First-principles data

HSE06 on r2SCAN geometries run on a-InGaZnO4 (low density, 5.24 g/cc), O atom (bonded to 2 In and 1 Ga; 3.46 Å from the defect) at an O vacancy (charge 0; the missing O was bonded to 2 In and 1 Zn; nearest metals In at 1.8 Å, Zn at 2.1 Å, In at 2.5 Å, Ga at 3.1 Å and Ga at 3.6 Å) (remark: such values missed their lab check; a learned potential made the glass) finished: ¹⁷O quadrupole coupling constant (C_Q) = 5.28 MHz